Calculated properties

Crystal  Symmetry  System  Method  Remark  Surface energy per unit area [J/m²]
TaMoCN  P3m1, no. 156  (11-20) slab, 5.9 Å thick layer  GGA-PBE  -  2.4
Sn2GeSeTe2  P3m1  (11-20) surface, 4.3 Å film  GGA-PBEsol  doubtful: it includes the strain energy of another functional's geometry  0.3
Mg4PdZn  C2/m  (100) surface, 20.1 Å film  GGA-PBEsol  doubtful: it includes the strain energy of another functional's geometry  1.0
Pb3SSeTe  P3m1  (11-20) surface, 4.3 Å film  GGA-PBEsol  -  0.3
rutile iridium dioxide  -  (1 0 0) slab, 6.8 Å thick layer  r²SCAN+rVV10  -  2.7
ordered Hg0.5Mg0.5Te  R3m, no. 160  (11-20) slab, 6.9 Å thick layer  SevenNet-0+D3(BJ) (machine-learned potential)  -  0.4
ordered Sc0.8Al0.2N  C2/m, no. 12  (1 0 0) slab, 18.2 Å thick layer  DFT-LDA  doubtful: it includes the strain energy of another functional's geometry  3.7
NaBiS2 (sodium bismuth sulfide)  R-3m, no. 166  (11-20) slab, 16.1 Å thick layer  MACE-MPA-0 (machine-learned potential)  -  0.4
RhAuPb4  I422, no. 97  (1 0 0) slab, 13.9 Å thick layer  PET-OMAD-S (machine-learned potential)  -  0.5
ordered Al0.75Ga0.25P  Cm, no. 8  (0 1 0) slab, 9.6 Å thick layer  PBE+D3(BJ)  doubtful: it includes the strain energy of another functional's geometry  1.1
HfTiN  Pmn21, no. 31  (1 0 0) slab, 4.7 Å thick layer  SevenNet-l3i5 (machine-learned potential)  -  1.6
TaNbAsP  Imm2, no. 44  (0 1 0) slab, 6.8 Å thick layer  PET-OMat-S (machine-learned potential)  -  2.3
BaSnF6 (barium hexafluorostannate)  R-3, no. 148  (11-20) slab, 11.4 Å thick layer  PET-OMat-S (machine-learned potential)  -  0.2
YGa3  P63/mmc, no. 194  (0001) slab, 6.8 Å thick layer  GGA-PBEsol  -  1.1
GaAl2Sb3  Cm, no. 8  (0 1 0) slab, 13.0 Å thick layer  GGA-PBE  doubtful: it includes the strain energy of another functional's geometry  0.5
α-Sr2VO4  I4/mmm, no. 139  (0 0 1) slab, 18.8 Å thick layer  MACE-MPA-0 (machine-learned potential)  -  0.6
Ba3Al2Si2  Immm, no. 71  (1 0 0) slab, 8.5 Å thick layer  r²SCAN+rVV10  doubtful: it includes the strain energy of another functional's geometry  0.9
rutile HfO2  P42/mnm  (001) surface, 8.0 Å film  GGA-PBE  -  2.1
ZrGeO4  I-4m2  (100) surface, 7.6 Å film  r²SCAN  doubtful: it includes the strain energy of another functional's geometry  1.0
B1 calcium selenide  -  (0 0 1) slab, 11.8 Å thick layer  SevenNet-0 (machine-learned potential)  -  0.3
C49 hafnium disilicide  Cmcm, no. 63  (0 0 1) slab, 5.5 Å thick layer  r²SCAN  doubtful: it includes the strain energy of another functional's geometry  1.7
CuZnS4  P21/c, no. 14  (0 0 1) slab, 5.9 Å thick layer  GGA-PBE  -  0.1
hcp lutetium  -  (11-20) slab, 5.2 Å thick layer  GGA-PBEsol  -  1.3
KO3Cl  Pnma, no. 62  (1 0 0) slab, 6.9 Å thick layer  GGA-PBEsol  doubtful: it includes the strain energy of another functional's geometry  0.1
AlBNSb  P3m1, no. 156  (11-20) slab, 3.4 Å thick layer  r²SCAN  -  0.2
ordered PbSe0.8Te0.2  C2/m, no. 12  (1 0 0) slab, 12.6 Å thick layer  r²SCAN  doubtful: it includes the strain energy of another functional's geometry  0.4
ScTaO4 (scandium tantalate)  P-1, no. 2  (0 1 0) slab, 15.3 Å thick layer  GGA-PBEsol  -  1.9
γ-CuBr  F-43m  (110) surface, 7.9 Å film  PW91  doubtful: the cells may differ in a second way, such as a distortion that only some of them made, so their differences needn't come from the stated change  0.1
In2GaAsSb2  P3m1, no. 156  (11-20) slab, 6.7 Å thick layer  GGA-PBE  -  0.4
Ti3CN2  Immm, no. 71  (0 0 1) slab, 4.5 Å thick layer  WC  doubtful: it includes the strain energy of another functional's geometry  3.2
CsCl-type CsI  Pm-3m  (110) surface, 9.9 Å film  GGA-PBE  -  0.1
Ni2ZnCu  Fm-3m, no. 225  (1 1 0) slab, 8.0 Å thick layer  WC  doubtful: it includes the strain energy of another functional's geometry  1.9